amorphous In-Ga-Zn-O (In:Ga:Zn = 1:4:1), O atom (bonded to 2 In and 1 Ga; 3.05 Å from the defect) at interstitial H (charge -1; as a hydroxyl; nearest metals Zn at 2.7 Å, In at 2.7 Å, In at 3.1 Å, Zn at 3.2 Å and Ga at 3.3 Å) by LAK on r2SCAN geometries (remark: such values missed their lab check; a learned potential made the glass; metals trap two of the electrons, and in HSE06 such forms are almost never as stable as charge +1) → ¹⁷O quadrupolar coupling constant C_Q 4.35 MHz